compound & symmetry & case & method & electron work function [eV] \\
\hline
(100) MgTaRh$_2$ surface & #139 & 6.3 Å thick & r2SCAN meta-GGA & 4.43 \\
AgCuAl3 & I4mm & (110) surface, 5.9 Å film & HSE06 hybrid DFT & 4.38 \\